DFT results

| crystal | space group | method | formation energy [eV/atom] |
|---|---|---|---|
| HfZn$_{2}$ | #191 | LDA | -0.28 |